Calculated properties

At the r²SCAN level, Sr2Rh4InGe3 (#115) shows a D(E_F) of 0.46 per eV per atom. According to r2SCAN shifted to the HSE06 gap, Y4Hf3O12 (#2) has a refractive index at 589 nm in a direction 51° from the b axis of 1.98, a refractive index at 589 nm for light polarized at 32° to a of 2.01 and a refractive index at 589 nm in a direction 41° from the b axis of 2.01.